bare Cu2O(111), reaction ZnEt2 → ZnEt* + Et* (dissociative adsorption), 1.24 nm² cell
functional: RPBE//r2SCAN+rVV10
remark: not checked against measurements; includes a rearrangement of the surface; the reference surface relaxed to a lower form
E(pre-reaction complex) − E(surface) − E(gas-phase reactant): -0.15 eV

gaseous InCl2(OCH2CF3), name: dichloro(2,2,2-trifluoroethoxo)indium
functional: binary-encounter-Bethe (BEB) theory on Hartree-Fock orbitals with an ωB97M-V threshold
remark: not checked against measurements
Maxwellian EII rate coefficient at kT_e = 2 eV: 1.6e-16 m³/s
Maxwellian EII rate coefficient at kT_e = 3 eV: 1.8e-15 m³/s
Maxwellian EII rate coefficient at kT_e = 5 eV: 1.4e-14 m³/s

1H-MoS2 monolayer (free-standing) with two nearest-possible S vacancies on opposite faces, plus one Cl atom
functional: rev-vdW-DF2 on r2SCAN+rVV10 geometries
remark: r2SCAN+rVV10 missed the one such barrier measured; bonds of the sheet break open; partly strain, at r2SCAN+rVV10's lattice constant
activation energy for crossing the sheet from the site where it lands: 3.27 eV
energy at the permeation saddle point (free-atom limit taken as zero): -0.40 eV
saddle-point energy for passage through the sheet, referenced to ½ Cl2: 1.02 eV
transition-state energy for passing through, relative to an adatom on the pristine sheet: 0.59 eV

Ti48Al12O40 in the amorphous state, melt-quenched, atoms at rest
functional: r2SCAN + Kubo-Greenwood on PBEsol geometries
remark: this method missed its lab check on glasses; the true value may be far higher, owing to localization; a learned potential made the glass
residual (temperature-independent) part of the resistivity: 326 μΩ-cm

surface-hydroxylated α-Al2O3(0001) with bridge-bonded OH at an areal density of 15.3 nm⁻², band of the O-H stretch of hydrogen-bonded OH bonded to two Al (the higher in wavenumber of 2 such; 2 modes per cell) at the reacting site after the step O-H* + MoOCl4 → O-MoOCl3* + HCl, 1.4 nm² cell
functional: r2SCAN+rVV10
remark: such values missed their lab check in r2SCAN+rVV10; the product may have lower forms
lower end of the band's harmonic frequency range: 3718 cm-1
upper end of the band's harmonic frequency range: 3725 cm-1
harmonic vibrational wavenumber for light polarised along the surface normal: 3719 cm-1
harmonic wavenumber ν̃ probed by an in-plane electric field: 3724 cm-1

hexagonal TaSi2 in P6222, interstitial N (N_i) diffusion, at the highest saddle for diffusion in three dimensions, N next to 3 Si and 1 Ta
functional: DFT-r2SCAN
remark: rough, from a coarse k-mesh
V_rel: 10.6 Å^3

3C-SiC in F-43m, N on C's site next to interstitial H, 3C polytype, charge 0, C2v symmetry, local vibrational mode: the 2nd highest of 4
functional: HSE06 at r2SCAN's lattice
harmonic frequency: 1474 cm-1

formation of RuHBr(CO)3 from Ru(CO)3 and HBr by gas-phase oxidative addition
functional: ωB97X-D3(BJ)
Hirshfeld charge on Ru in the product: 0.25 e

reaction SiCl4* → SiCl3* + Cl* on Si-terminated IrSi(011) (axes b < a < c) precovered with 19.1 Ir per nm², 1.57 nm² cell
functional: harmonic transition-state theory on optB88-vdW//rev-vdW-DF2
remark: the same calculation in rev-vdW-DF2 missed its lab check on clean surfaces' barriers; may be too fast, as any rise to the separated fragments isn't counted
log10 of the reaction probability per gas-surface collision at 300 °C: -0.5

a single Pt adatom on bare monoclinic ZrO2(-111)
functional: HSE06//r2SCAN+rVV10
remark: the same calculation in r2SCAN+rVV10 missed its lab check on barriers; the adatom is metastable, as it's lower once it enters or rearranges the surface; it may sink or react before it hops
surface migration energy by the hopping mechanism, easiest direction: 0.915 eV

α-quartz GeO2, complex of an Al substitutional on Ge and an Al substitutional on Ge (Al_Ge–Al_Ge), charge -1, spin 1/2, about C1 symmetry, nucleus: Ge with 4 O at 1.70 to 1.75 Å, 4.35 Å from the atom with the most spin
functional: r2SCAN on HSE06 geometries
⁷³Ge quadrupolar coupling constant: 26.9 MHz
Voronoi atomic spin population ρ: 0.000 electrons

amorphous oxide of Ga and Zn in the atomic ratio 1:5, O atom (bonded to 1 Ga and 3 Zn at 1.82 to 2.07 Å), defect-free, quenched sample 5
functional: LAK on r2SCAN geometries
remark: such values missed their lab check; a learned potential made the glass
C_Q(¹⁷O): -2.76 MHz

product complex for the gas-phase silylation reaction NbBr5 + Si2Cl6 → Nb(SiCl3)Br4 + SiBrCl3, singlet
functional: ωB97X-D3(BJ)
ΔS with respect to the free reactants at 298 K and 1 bar: -167.8 J/(mol K)
Nb···Cl separation in the additional bonding contact between the reactants: 2.95 Å
Mayer bond order for the additional inter-reactant Nb-Cl bond: 0.31
Hirshfeld charge of the first reactant fragment: 0.02 e

Ca-doped rock-salt BaO (2 Ca replacing Ba in 16 formula units), one quasi-random cell, stress-free, space group Fmm2, pseudocubic axes a ≤ b ≤ c
functional: DFT (LDA)
remark: not checked against measurements
lattice parameter along the a axis: 5.334 Å
lattice constant b: 5.334 Å
c-axis lattice constant: 5.416 Å
formula-unit volume: 38.53 Å^3
maximum lattice angle deviation from 90°: 0.2 degrees

w-AlN, complex of a Sc substitutional on Al and a Li substitutional on Al (Sc_Al–Li_Al), charge +1, spin 3/2, about Cs symmetry, nucleus: Li with 4 N at 1.99 to 2.11 Å, part of the defect, 2.11 Å from the atom with the most spin
functional: DFT-HSE06
A(⁷Li) principal value (smallest in magnitude): 0.60 MHz
intermediate-magnitude principal value of the ⁷Li hyperfine tensor: 1.08 MHz
largest-magnitude principal value of the ⁷Li hyperfine tensor: -2.89 MHz

amorphous 3:2:1 indium-gallium-zinc oxide, O atom (bonded to 1 In, 1 Ga and 2 Zn; 2.75 Å from the defect) at an O vacancy holding one H (charge -1; as H on metal; the missing O was bonded to 1 In, 2 Ga and 1 Zn; nearest metals Ga at 1.8 Å, In at 1.9 Å, Ga at 2.3 Å, Zn at 2.3 Å and Ga at 3.5 Å)
functional: DFT-r2SCAN
remark: not checked against measurements; a learned potential made the glass; metals trap two of the electrons, and in HSE06 such forms are almost never as stable as charge +1; without the cell's charged background, about 0.2 eV higher per unit of positive charge; with the core hole its sign may differ
initial-state oxygen 1s core-electron binding energy minus its mean value in the film without defects: 0.39 eV
ΔE_B(O 1s, initial state) with respect to the same site in the defect-free cell: -0.17 eV

atomic I adsorbed on Si-terminated MnP-type RhSi(011) (axes b < a < c) precovered with 4.4 CH2CHCH2 per nm², 1.58 nm² cell
functional: r2SCAN+rVV10//rev-vdW-DF2
remark: the same calculation in rev-vdW-DF2 missed its lab check on clean surfaces
E_ad (negative = bound): -2.13 eV
adsorption energy difference from the bare surface (positive if weaker): 0.46 eV

Zn impurity in a Σ5(001) twist boundary of FCC Ir, substituting for Ir, 2.71 solute atoms per nm²
functional: LAK + Landauer transport
remark: the same calculation in r2SCAN missed its lab check on pure metals' clean boundaries; may not be converged
segregation-induced change in GB specific resistance: 0.222 fΩ m²
area-specific resistance: 0.845 fΩ m²
average electron reflection coefficient: 62.7 %
G/A (Landauer): 0.7421 ×10¹⁵ S/m²

α-cristobalite SiO2(101) surface with 4.9 single silanol groups per nm², band of the bend of OH bonded to Si (the higher in wavenumber of 2 such; one mode per cell) at the reacting site before the step O-Hf(C5H5)2Cl* + H2O → O-Hf(C5H5)2(OH)* + HCl (earlier: HfCp2Cl2 binds at O-H and loses Cl as HCl), 1.6 nm² cell
functional: rev-vdW-DF2
remark: such values missed their lab check in r2SCAN+rVV10
harmonic vibrational frequency: 1003 cm-1

monoclinic HfO2 in P21/c, Sr on Hf's site next to interstitial Li, net spin 1 μB at charge 0 and 0 μB at charge -1, in a metastable form at charge -1
functional: HISS
remark: one charge is never the lowest (negative U); such values missed their lab check
photon energy of vertical emission on electron capture at charge 0, if radiative: 3.37 eV

diamond(111), with one H on each top C atom, after replacing 18.3 H per nm² by Cl, reaction H(surface) + 1/2 Cl2(g) → Cl(surface) + 1/2 H2(g), 0.88 nm² cell
functional: RPBE//r2SCAN+rVV10
remark: r2SCAN+rVV10 missed its lab check on metals; a rebuilt layer, which a real surface needn't reach
mean differential reaction energy over the range from zero to this coverage: 1.19 eV

dissociation step O2(a) → 2 O(a) over Rh(211) with an adlayer of 2.8 CH2CHCH2 per nm², 1.07 nm² cell
functional: rev-vdW-DF2
O···O distance in the TS, breaking bond: 1.71 Å
transition-state imaginary-mode wavenumber with immobile slab atoms, sign dropped: 384 cm-1
net charge on the adsorbate at the saddle point (Bader partitioning): -0.92 e
zero-point energy correction to the forward activation energy: -0.04 eV

amorphous phase of La2Si2O7, reaction Si-O + HCl → Si-Cl + H-O of one molecule with one Si-O bond, at one 1.69 Å bond picked as typical, with the attacked Si bonded to 4 O, and the leaving O to 2 Si and 1 La at angles of 90° and 135° to the bond
functional: PBE0-D3(BJ) on r2SCAN+rVV10 geometries
remark: not checked against measurements; a learned potential made the glass; other bonds change too; the search is unsure in glasses with a metal; includes a lasting rearrangement of the glass
ΔE(free molecule + empty glass → pre-reaction complex): 3.26 eV

reaction 3 MoF6(g) + 7 SiH3CH3(g) → Mo3Si(s) + 6 SiF3CH3(g) + 21/2 H2(g) + CH3(g)
functional: ωB97M-V with measured sublimation enthalpies and rev-vdW-DF2's formation energy of the solid
remark: this method missed its lab check
change in enthalpy on reaction, ΔH, at 298 K: -26.82 eV

wurtzite ZnO in P63mc, Ir on Zn's site, net spin 1 μB at charge +2 and 2 μB at charge +1
functional: HISS + one-dimensional multiphonon theory with HSE06 coupling
remark: the carrier changes its orbital on the way; from an extrapolated curve; depends on where the coupling is taken; such values missed their lab check badly, and real capture can be far faster
hole-capture cross section of the +1 charge state at 300 K, direct multiphonon process: 1.7e-18 cm²

rutile MgF2, Bi substitutional on Mg (Bi_Mg)
functional: DFT-HSE06
nearest-neighbour Bi–F distance, charge state 0: 2.25 Å
Bi off-site displacement, q = 0: 0.02 Å
nearest-neighbour Bi–F distance, charge state -1: 2.26 Å
Bi off-site displacement, q = -1: 0.04 Å
nearest-neighbour Bi–F distance, charge state -2: 2.28 Å
Bi off-site displacement, q = -2: 0.91 Å

3-atom W cluster on bare C54-TiSi2(001), lowest form found, unreacted with the surface
functional: r2SCAN+rVV10
remark: this method missed its lab check; rests on an intact structure that is metastable against reacting with the surface; the thin slab distorts; the surface is metastable, as it has a lower form
energy gain per atom on clustering of isolated adatoms (positive if clustering is favorable): 1.06 eV
single-atom removal energy, referenced to an isolated adatom on the surface: 1.86 eV
energy per metal atom referenced to the bulk phase of the metal: 2.20 eV
average binding energy per atom of the supported cluster, free-atom reference (positive = bound): 6.15 eV

shorted capacitor of wurtzite Al0.67Sc0.33N (0001) on Ti-ended TiN(111) and under W(110), 8 cation planes thick, ordered alloy with zigzag chains of the rarer cation, rock-salt TiN and bcc W strained to fit the film, abrupt single-domain model
functional: r2SCAN+rVV10
remark: not checked against measurements; the bottom electrode is strained by up to 5.6%
change in mean electron barrier of both interfaces on polarization reversal (P_up − P_down): -0.33 eV
ΔE (P_up state minus P_down state): -1.04 J/m2
top electrode (TE) bias at which neither polarisation direction is energetically favoured (first-order approximation): 0.46 V

wet-etch step in which aqueous F⁻ breaks the Si-H bond on silicon (modeled as the cluster Si(SiH3)3-H), no further explicit waters, etchant at 1 mol/L, associative path
functional: r2SCAN-D4/SMD//B3LYP-D4
remark: this method missed its lab check; no saddle was found, so a constrained structure stands in for it; in ωB97M-V/SMD it lies below a neighboring minimum, so is no barrier from that side; with so few waters the separated reactants lie too high, so the etchant seems too reactive
free energy of the second transition state (Si–H bond breaking) relative to the isolated reactants at 25 °C: 64.9 kJ/mol

the gas-phase reaction CH2CCHCHCHCCH → CH2CCHCCCCH + H2
functional: ωB97M-V//PBE0-D3(BJ)
remark: not checked against measurements
molar reaction enthalpy at 298 K: 185.1 kJ/mol

NH2/NH-terminated β-Si3N4(0001) with 6.0 NH2 nm⁻² and 6.0 NH nm⁻², N atom (in C8H21N3Ta; bonded to 2 C and Ta) of the adsorbed product of the step N-Ta(NtBu)(NEt2)2* + NH3 → N-Ta(NtBu)(NH2)(NEt2)* + HNEt2 (earlier: Ta(NtBu)(NEt2)3 binds at N-H and loses NEt2 as HNEt2), coverage 0.67 per nm²
functional: r2SCAN on r2SCAN+rVV10 geometries
remark: the product may have lower forms
ground-state partial charge on N from Bader analysis: -1.29 e
Bader charge on core-ionised N, counting the hole's positive charge: -1.19 e
Bader electrons gained by the adsorbate upon core-hole creation (overestimates the charge transfer): 0.16

RuH2* + H* -> RuH* + H2* on Al/Ru-terminated RuAl (110)
functional: harmonic transition-state theory on rev-vdW-DF2
remark: this method missed its lab check on barriers; probably too high; only an estimate, as no saddle converged
log10 of the forward rate coefficient in s⁻¹ per surface site at 200 °C, for unit coverages of the reactants: -1.2
log10 of the forward rate coefficient in s⁻¹ per surface site at 300 °C, for unit coverages of the reactants: 1.9
log10 of the forward rate coefficient in s⁻¹ per surface site at 400 °C, for unit coverages of the reactants: 4.1
log10 of the reverse reaction rate per site in s⁻¹ at unit coverages and 300 °C: 4.4